| Formula | Space group | Case | Functional | Remark | DOS within ~0.4 eV of E$_{F}$ [states/eV per atom] |
|---|---|---|---|---|---|
| BaCuSn | P-6m2, #187 | neutral native Sn interstitial, 24-atom cell | BEEF-vdW | - | 0.586 |
| TaSi$_{2}$ | P3$_{2}$12, #153 | substitutional In on the Si site, 1 in 18 | PBEsol | - | 0.298 |
| IrSn$_{2}$ | Fm-3m, #225 | substitutional vanadium on the Sn site, 1 in 16 | PBEsol | - | 0.434 |
| Mg$_{3}$HfNi$_{4}$ | P4/mmm, #123 | - | r2SCAN | - | 0.576 |
| Pt$_{3}$In$_{4}$ | R-3m, #166 | substitutional Cd on the In site (7-fold site), 1 in 16 | r2SCAN | - | 0.389 |
| OsO$_{2}$Br$_{2}$ | Fmmm, #69 | - | rev-vdW-DF2 | doubtful: it relaxed to a cell whose proportions differ from the given one's by over 8% | 0.700 |
| HfPd$_{9}$Sn$_{2}$ | P4/mmm, #123 | substitutional Sb on the Sn site, 1 in 4 | HSE12 | - | 0.188 |
| Sr$_{3}$In$_{11}$ | C2/m, #12 | - | HSE06 | - | 0.341 |